In on Hf's site near the interface of amorphous HfO2 on amorphous InGaZnO4, 5.7 Å into the amorphous HfO2 from interface 1, at a site bonded to 7 O by TASK (remark: one site in one model; involves a charge at which the stack's own anions bond to each other; not converged with the cell's size; the same calculation in HSE06 missed its lab check) -> trap energy E$_{T}$ − E$_{V}$ for the +1/-1 transition, with respect to the a-InGaZnO$_{4}$ valence band 0.70 eV
N_O near the a-SiO$_{2}$/a-InGaZnO$_{4}$ interface, z = 1.3 Å into amorphous SiO$_{2}$, with z = 0 at interface 1 by DFT-r2SCAN (remark: one site in one model; one charge is only metastable; the same calculation in HSE06 missed its lab check) -> trap energy E$_{T}$ − E$_{V}$ for the +1/0 transition, with respect to the a-InGaZnO$_{4}$ valence band -0.08 eV
Zn on Al's site near the interface of amorphous Al2O3 on amorphous InGaZnO4, 0.0 Å into the amorphous InGaZnO4 from interface 1, at a site bonded to 5 O by TASK (remark: one site in one model; the glass itself may hold the carrier; involves a charge at which the stack's own anions bond to each other; the same calculation in HSE06 missed its lab check) -> trap energy E$_{T}$ − E$_{V}$ for the +1/-1 transition, with respect to the a-InGaZnO$_{4}$ valence band 0.35 eV